compound	system	method	remark	potential step at an applied field of 2 V/nm [mV]
untwisted double-layer WSe2 with staggered AbA BcB stacking order	sites lettered from the bottom, anions in capitals, in an applied vertical field D/ε0, positive upward, atoms held fixed, steps are vacuum above minus below, without the applied field's own drop	rev-vdW-DF2	not checked against measurements	2213.5
AbA/BcB/CaC-stacked 3-layer MoS2	sites lettered from the bottom, anions in capitals, in an applied vertical field D/ε0, positive upward, atoms held fixed, steps are vacuum above minus below, without the applied field's own drop	r²SCAN+rVV10	not checked against measurements	2969.0
4-layer stack of H-MoTe2 in AbA BcB AbA BcB stacking	sites lettered from the bottom, anions in capitals, in an applied vertical field D/ε0, positive upward, atoms held fixed, steps are vacuum above minus below, without the applied field's own drop	rev-vdW-DF2	not checked against measurements	5062.2
a 4-layer stack of WS2 in AbA BcB AbA BcB stacking	sites lettered from the bottom, anions in capitals, in an applied vertical field D/ε0, positive upward, atoms held fixed, steps are vacuum above minus below, without the applied field's own drop	DFT (LDA)	not checked against measurements	4041.5
AbC/AcB structure of antiparallel (AP) bilayer PtSe2	sites lettered from the bottom, anions in capitals, in an applied vertical field D/ε0, positive upward, atoms held fixed, steps are vacuum above minus below, without the applied field's own drop	r²SCAN+rVV10	not checked against measurements	2083.4